Compound, Case, Functional, Remark, Hirshfeld-partitioned spin magnetization on Rh [μB], net spin magnetization [μB]
single Rh adatom on free-standing graphene containing a reconstructed V2(555-777) divacancy, where it lands, r2SCAN+rVV10, the spin state depends on the k-mesh, 0.46, 1
isolated Rh atom on a suspended pristine 1H-TaS₂ monolayer, at its deepest site, rev-vdW-DF2, -, 0.00, 0